DFT results

| formula | space group | functional | remark | result |
|---|---|---|---|---|
| ordered Cs₀.₅Rb₀.₅ICl₆ | R-3m | DFT-LDA | - | hole mass (harmonic mean over directions) 0.585 m_e; highest zone-centre vibration of the computed cell 276.6 cm⁻¹; energy of mixing from CsICl6 and RbICl6 in the R-3m structure -0.655 meV/atom |
| Mg6Se4TeS | Cm | PBEsol+D3(BJ) | - | hole mass (harmonic mean over directions) 0.554 m_e; energy of mixing from Mg3Se2Te and Mg3Se2S in the P3m1 structure 1.243 meV/atom |
| Pb2CdSSe2 | Imm2 | r2SCAN+SOC | doubtful | hole mass (harmonic mean over directions) 0.302 m_e |
| Pb2SBr2 | Cmcm | rev-vdW-DF2 | - | hole mass (harmonic mean over directions) 0.845 m_e |
| molybdenum ditelluride | P-6m2 | HISS | doubtful | hole mass (harmonic mean over directions) 0.676 m_e |
| Sb₂ScAlO₆ | R3m | GGA-PBEsol | doubtful | hole mass (harmonic mean over directions) 1.520 m_e |
| LiAg3Cl4 | I-42m | GGA-PBEsol | - | hole mass (harmonic mean over directions) 1.563 m_e; median energy of the optical transitions 7.929 eV |
| ordered CdTe₀.₅Se₀.₅ | Pmc2₁ | GGA-PBEsol | - | hole mass (harmonic mean over directions) 0.152 m_e |